Sc5SbSe4 (Immm), (100) surface, 11.0 Å film | DFT (r2SCAN) | density of states within about 0.2 eV of the Fermi level 0.602 states/eV per atom
LuPtSn (P-62m), (10-10) surface, 12.8 Å film | HISS | density of states within about 0.2 eV of the Fermi level 0.407 states/eV per atom
rhombohedral AlBaSrZn (R3m), (112̄0) facet, thickness t = 4.5 Å | DFT (PBEsol) | density of states within about 0.2 eV of the Fermi level 1.102 states/eV per atom
tetragonal EuSn₂Zn₂ (P4/nmm), (100) facet, thickness t = 9.1 Å | HISS | density of states within about 0.2 eV of the Fermi level 0.216 states/eV per atom | spin polarisation near the Fermi level -8.64 % | largest spin moment on one atom 7.011 μB
Ta2Rh (I4/mcm), (101) surface, 11.9 Å film | DFT (PBEsol) | density of states within about 0.2 eV of the Fermi level 0.966 states/eV per atom
Nb2Ni7 (C2/m), (001) surface, 11.7 Å film | r2SCAN+rVV10 | density of states within about 0.2 eV of the Fermi level 0.869 states/eV per atom
WPt2Cu (P4/mmm), (110) surface, 7.8 Å film | DFT-LDA | density of states within about 0.2 eV of the Fermi level 0.707 states/eV per atom
tetragonal Au₄Nb (I4/mmm) | SOGGA | density of states within about 0.2 eV of the Fermi level 0.508 states/eV per atom
tetragonal Cu₂PSe₄ (I4̄2m), (101) facet, thickness t = 9.7 Å | DFT (PBEsol) | density of states within about 0.2 eV of the Fermi level 0.712 states/eV per atom
tetragonal PdSc₂Si₂ (P4/mbm) | DFT (PBEsol) | density of states within about 0.2 eV of the Fermi level 0.547 states/eV per atom | shear modulus (Hill average) 80.87 GPa | Young's modulus (Hill average) 200.7 GPa | elastic constant C11 222.7 GPa | elastic constant C12 94.35 GPa | elastic constant C13 81.75 GPa
rhombohedral Au₄CaIn₂Mg (R3̄m), (112̄0) facet, thickness t = 11.9 Å | hybrid DFT (HSE06) | density of states within about 0.2 eV of the Fermi level 0.279 states/eV per atom
orthorhombic OSc₂Zr (Cmmm), (100) facet, thickness t = 9.5 Å | DFT-LDA | density of states within about 0.2 eV of the Fermi level 1.144 states/eV per atom
trigonal V₂W₇ (P3̄m1), (101̄0) facet, thickness t = 3.8 Å | DFT (r2SCAN) (remark: doubtful) | density of states within about 0.2 eV of the Fermi level 0.961 states/eV per atom
rhombohedral N₂Zr₃ (R3̄c), (0001) facet, thickness t = 10.4 Å | r2SCAN+rVV10 | density of states within about 0.2 eV of the Fermi level 0.656 states/eV per atom
MgSc2Sn2 (P4/mbm), (100) surface, 3.7 Å film | DFT-LDA | density of states within about 0.2 eV of the Fermi level 1.441 states/eV per atom
tetragonal Co₂Fe₃ (P4/mmm), (101) facet, thickness t = 11.0 Å | GAM | density of states within about 0.2 eV of the Fermi level 0.647 states/eV per atom | spin polarisation near the Fermi level -58.50 % | largest spin moment on one atom 3.077 μB